CsPI3 [#14] was studied in r2SCAN+rVV10, where its shear modulus equals 5 GPa and its Young's modulus equals 13 GPa.
ScZr2In [#123] was studied in r2SCAN+rVV10, where its largest atomic moment equals 0.38 μB, its magnetisation equals 0.00 T, its size of the spin polarisation at Fermi level equals 0.00 % and its lead of parallel spins over the best other order equals -9 meV per magnetic atom.